Q: What does BLYP give for forsterite (Mg₂SiO₄) (Pnma)?
A: The compression modulus is 113 GPa.
Experimentally, Mg2SiO4 (Pnma) has a bulk modulus of 128.2 GPa (forsterite).

Task: estimate the revPBE result for hcp Co (P6₃/mmc).
Answer: compression modulus 200 GPa
As measured, Co (P63/mmc) has a bulk modulus of 181.5 GPa.